Computed values

Al20 Fe7 Ga4 (Pm-3), (201) surface plane, spin-restricted by r2SCAN (remark: may be polar) → surface energy σ 1.7 J m-2
half-Heusler ZrPdGe, carriers: holes by PBEsol, with HSE06's band energies → μh (best axis, full matrix elements) 180 cm² V⁻¹ s⁻¹, p-type weighted mobility μp(md*/m0)^(3/2) 250 cm² V⁻¹ s⁻¹, hole momentum relaxation time 76 fs, abs(S) at nh = 10¹⁸ cm⁻³ (same model) 480 μV K⁻¹, acoustic-phonon contribution to the hole resistivity, to the nearest 5% 30 %, hole DOS effective mass from the HSE06 band structure 1.28 m_e
Na1 O2 Ru1 (C2/m) by r2SCAN → calculated VBM–CBM gap 0.0 eV
In1 Li1 P2 (P-421m) by G₀W₀@r2SCAN (with r2SCAN's spin-orbit coupling added) → calculated minimum direct band gap (G0W0+SOC) 2.49 eV, calculated energy of the minimum direct gap above Eg in G₀W₀ with SO coupling 0.64 eV